AgCu<sub>2</sub>Sr (R-3m) by PBEsol -> elastic Debye temperature 219.9 K
Hf<sub>2</sub>NbSe<sub>6</sub> (R-3) by r2SCAN -> density of states within about 0.4 eV of the Fermi level 0.458 states/eV per atom
MgNb2O5 (Cmcm) by PBEsol -> volume 12.3 Å³ per atom
Br<sub>6</sub>FeIn (P-1) by PBEsol -> hole mass (harmonic mean over directions) 0.954 m_e, shear modulus (Hill average) 17.53 GPa, Young's modulus (Hill average) 43.28 GPa, highest zone-centre vibration of the computed cell 194.3 cm⁻¹, Poisson's ratio (Hill average) 0.234, longitudinal speed of sound in a polycrystal 3.159 km/s
Ta<sub>2</sub>TiW<sub>3</sub> (Cmm2) by r²SCAN+SOC -> volume 16.7 Å³ per atom
wurtzite MgTe, uniaxial strain ∥ [11-20]: -3%, transverse dimensions constant by LDA (remark: without LO-TO splitting) -> highest zone-center phonon 281 cm⁻¹
LiMgZrAu (F-43m) by r2SCAN -> mean lattice thermal conductivity at 300 K 8.716 W/(m K), mean lattice thermal conductivity at 300 K with a single isotope of each element 8.938 W/(m K)
Bi<sub>2</sub>Ca<sub>2</sub>SSr<sub>2</sub> (I4/mmm), uniaxial [001] strain of -3% by evGW0@r²SCAN -> calculated smallest direct gap 1.359 eV
Al<sub>2</sub>Co<sub>3</sub>Sc (P4/mmm) by PBEsol+SOC -> density of states within about 0.2 eV of the Fermi level 0.515 states/eV per atom
AlTe (Fm-3m) by HSE06+D3(BJ) -> calculated band gap 0.00 eV
Cu<sub>6</sub>PtZn (P4/mmm) by optB88-vdW -> calculated band gap 0.00 eV
BInPSb (Pmm2) by HSE06 -> calculated band gap 0.00 eV
AgIn (P2<sub>1</sub>/m) by optB88-vdW -> density of states within about 0.2 eV of the Fermi level 0.334 states/eV per atom, mean Fermi velocity 10.22 10⁵ m/s
Bi<sub>2</sub>NaO<sub>6</sub>Sc (R3), (0001) biaxial strain, ε = +3% by r2SCAN -> lattice constant a 5.772 Å, lattice constant c 15.01 Å, density 6.692 g/cm³, mean distance to the nearest neighbour 2.169 Å, shortest distance from Bi to its first shell of neighbours 2.128 Å, longest distance from Bi to its first shell of neighbours 2.391 Å
tetragonal zircon BiO<sub>4</sub>V by HSE06 -> lattice constant a 7.310 Å, lattice constant c 6.410 Å, density 6.281 g/cm³, mean distance to the nearest neighbour 1.817 Å, shortest distance from V to its first shell of neighbours 1.701 Å, longest distance from V to its first shell of neighbours 1.701 Å; vs measured: a = 7.303 Å (dreyerite, zircon type, single crystal, X-ray diffraction), density = 6.25 g/cm³ (dreyerite, X-ray)
HgI<sub>6</sub>RhTl (P312) by PBEsol -> elastic Debye temperature 89.76 K